{"compound": "Y8AsP3Te4", "space_group": "R-3m, No. 166", "system": "Sc_Y center (next to 1 As, 2 P and 3 Te), 1 in 16", "method": "HSE", "substitutional energy [eV]": 0.58}
{"compound": "Ca2CuZn4Si3", "space_group": "C222, No. 21", "system": "Sb_Si center (4-fold site), 1 in 9", "method": "vdW-DF-cx", "remark": "doubtful: it includes the strain energy of another functional's geometry", "substitutional energy [eV]": -0.08}
{"compound": "Mg4IrCu", "space_group": "I422", "system": "Cd substituting for Mg, 1 in 32", "method": "HSE", "remark": "doubtful: it includes the strain energy of another functional's geometry", "substitutional energy [eV]": 0.23}
{"compound": "Bi3InS6", "space_group": "Cm", "system": "Zn substituting for Bi (site 3 of 3), 1 in 9", "method": "rVV10", "substitutional energy [eV]": 0.51}